A neutral Mn self-interstitial in MgMnCo3O8 (C2) (supercell size: 26 atoms, reference: pure elements) was studied in vdW-DF-C09 (remark: doubtful: it includes the strain energy of another functional's geometry), where its formation energy equals -1.16 eV.